Computed values

compound  space group  system  theory  work function φ [eV]
tetragonal AgMgY2  P4/mmm  (110) facet, 7.8 Å film  PBEsol  3.57